First-principles data

r²SCAN ΔSCF on HSE06 geometries gives an O atom (bonded to 1 Ga at 1.89 Å, 2 Zn at 2.00 to 2.02 Å and 1 Hf at 2.32 Å; 2.8 Å from the defect's centre; 0.6 Å into the amorphous InGaZn4O7 from the interface) at an O vacancy with 2 N in place of 2 O beside it (charge 0; 1.1 Å into the amorphous InGaZn4O7 from the interface) in a stack of amorphous HfO2 on amorphous InGaZn4O7 (remark: atoms' shifts narrowly missed their lab check; one small model of the interface; includes a wider rearrangement of the stack) an O 1s CLS vs. the same atom with the defect absent of -0.85 eV.
HSE06 ΔSCF on r²SCAN+rVV10 geometries gives an O atom (in C4H10AlO4; bonded to 2 O) of the adsorbed product of the step O-AlMe(OiPr)* + O3 → O-AlMe(OCMe2-OOOH)* (earlier: AlMe2(OiPr) monomer binds at O-H and loses Me as CH4) on hydroxyl-terminated α-Al2O3(0001) at a bridging OH coverage of 15.3 nm⁻² (coverage 0.73 per nm²) (remark: not checked against measurements; the product may have lower forms; less sure, as electrons probably drifted into a level that the hole pulls down) an O 1s binding energy shift referenced to O bonded to 2 O in the free O3 molecule of -8.46 eV.
r²SCAN ΔSCF gives the Na-H pair (Na_Mg–H_i) in magnesium oxide (Fm-3m, #225) (charge 0, atom: O with 1 H at 0.97 Å, 5 Mg at 2.09 to 2.29 Å and 1 Na at 2.35 Å, 1.0 Å from the defect) (remark: such values missed their lab check) an O 1s core-level shift (CLS) referenced to the ideal bulk crystal of 2.79 eV, an initial-state O 1s binding-energy shift with respect to the pristine crystal of 2.35 eV and a final-state relaxation contribution to the O 1s BE shift from the perfect-lattice value of 0.44 eV.
HSE06 ΔSCF on r²SCAN geometries predicts that an O atom (of a hydroxyl; neighbours In at 2.12 Å (which has 6 O), In at 2.12 Å (6 O); H at 0.966 Å; 0.97 Å from the defect) at interstitial H (charge +1; as a hydroxyl; nearest metals In at 2.5 Å, In at 2.5 Å, Ga at 2.5 Å, Ga at 2.5 Å and In at 2.9 Å) in amorphous In-Ga-Zn oxide (In:Ga:Zn = 2:1:1) (remark: a learned potential made the glass; without the cell's charged background, about 0.2 eV higher per unit of positive charge) has an O 1s core-level binding energy shift relative to the O average in the defect-free film of 1.70 eV.
PBEsol ΔSCF on r²SCAN geometries predicts that Sr on Hf's site next to interstitial H in HfZrO4 (Pc) (polar orthorhombic phase, Hf and Zr in alternate (001) planes, charge -1, atom: O with 1 H at 0.97 Å, 1 Hf at 2.10 Å, 1 Zr at 2.26 Å and 1 Sr at 2.43 Å, 1.0 Å from the defect) (remark: such values missed their lab check) has an O 1s binding energy shift with respect to the corresponding site in the pristine bulk of 1.77 eV and an O 1s XPS chemical shift vs. the mean of all oxygen sites in the defect-free crystal of 1.54 eV.
LAK ΔSCF on r²SCAN geometries predicts that an O atom (neighbours Ga at 1.88 Å (which has 4 O), Ga at 1.88 Å (5 O), In at 2.20 Å (5 O); 2.26 Å from the defect) at an O vacancy (charge +2; the missing O was bonded to 2 In and 2 Ga; nearest metals In at 2.0 Å, Ga at 2.3 Å, Ga at 2.4 Å, In at 2.5 Å and In at 3.5 Å) in a-In-Ga-O (cation ratio In:Ga = 1:2) (remark: not checked against measurements; a learned potential made the glass; without the cell's charged background, about 0.2 eV higher per unit of positive charge) has an O 1s core-level binding energy shift relative to the O average in the defect-free film of 0.21 eV.
HSE06 ΔSCF predicts that an O atom (bonded to 1 Si at 1.62 Å and 1 Al at 1.69 Å with an angle of 133°; bonded to the added Al; 0.1 Å into the amorphous SiO2 from the Si0.75Ge0.25/SiO2 interface at the channel's lower face) at a Si dangling bond (backed by two Ge and one O) with Al in place of the Si (charge 0; 0.7 Å into the Si0.75Ge0.25 from the Si0.75Ge0.25/SiO2 interface at the channel's lower face) in a stack of HfO2/SiO2/Si0.75Ge0.25(001) (channel strained to Si) (remark: atoms' shifts narrowly missed their lab check; one small model of the interface; the alloy is an ordered stand-in) has an O 1s binding energy shift with respect to the average peak position within the amorphous SiO2 on top of the channel without the defect of -1.79 eV.
PBEsol ΔSCF on HSE06 geometries predicts that an O atom (bonded to 1 H at 0.97 Å and 2 Al at 1.81 to 2.01 Å; bonded to the added H; 2.9 Å into the amorphous Al2O3 from the interface at the Ga face (0001) of GaN) at interstitial H (charge +1; 2.6 Å into the amorphous Al2O3 from the interface at the Ga face (0001) of GaN) in a stack of GaN(0001)–Al2O3 interface structure (remark: atoms' shifts narrowly missed their lab check; one small model of the interface; the glass has partly ordered) has a core-level shift (CLS) of O 1s from its mean binding energy inside the pristine (defect-free) amorphous Al2O3 of 1.79 eV, an O 1s ΔBE (initial-state part, ref. mean BE inside a-Al2O3 without the defect) of 1.54 eV and a core-hole screening part of the oxygen 1s XPS peak shift from the mean position inside the defect-free amorphous Al2O3 layer of 0.25 eV.
HSE06 ΔSCF on r²SCAN geometries predicts that an O atom (neighbours In at 1.99 Å (which has 4 O), In at 2.08 Å (6 O), In at 2.11 Å (4 O); 3.26 Å from the defect) at an O vacancy with one H 3.2 Å away (charge -1; as H on metal; the missing O was bonded to 4 In; the metals nearest to the vacant site are In at 1.8 Å, In at 1.8 Å, In at 2.4 Å, In at 3.8 Å and In at 3.8 Å) in a-In-Ga-O (cation ratio In:Ga = 3:1) (remark: not checked against measurements; a learned potential made the glass; metals trap two of the electrons, and in HSE06 such forms are almost never as stable as charge +1; without the cell's charged background, about 0.2 eV higher per unit of positive charge) has an O 1s core-level binding energy shift relative to the O average in the defect-free film of -0.81 eV.
PBEsol ΔSCF on r²SCAN+rVV10 geometries predicts that an O atom (in a molecule with no bond to the surface; bonded to H and C; accepting an H bond from N, donating an H bond to N) of intact adsorbed EtCOOH on β-Si3N4(0001) with 6.0 NH2 and 6.0 NH per nm² (coverage 0.67 per nm²) (remark: not checked against measurements) has a core-level O 1s binding-energy shift (relative to O bonded to H and C in gaseous EtCOOH) of -3.32 eV.
LAK ΔSCF on r²SCAN geometries gives an O atom (of a hydroxyl; neighbours Ga at 2.02 Å (which has 5 O), In at 2.14 Å (4 O), In at 2.48 Å (6 O); H at 0.977 Å; 0.98 Å from the defect) at interstitial H (charge -1; as a hydroxyl; nearest metals Ga at 2.5 Å, In at 2.5 Å, In at 2.9 Å, In at 2.9 Å and Ga at 2.9 Å) in a-In-Ga-O (cation ratio In:Ga = 2:1) (remark: a learned potential made the glass; metals trap two of the electrons, and in HSE06 such forms are almost never as stable as charge +1; includes a lasting rearrangement of the glass; without the cell's charged background, about 0.2 eV higher per unit of positive charge) an O 1s core-level binding energy shift relative to the O average in the defect-free film of 1.77 eV.
HSE06 ΔSCF on r²SCAN geometries predicts that an O atom (neighbours Ga at 1.81 Å (which has 4 O), In at 2.11 Å (6 O), In at 2.15 Å (5 O)) in amorphous multicomponent oxide with In, Ga and Zn cations in a mole ratio of 2:3:1 (defect-free, quenched sample 8) (remark: not checked against measurements; a learned potential made the glass) has an O 1s core-level binding energy shift relative to the O average in the defect-free film of 0.12 eV.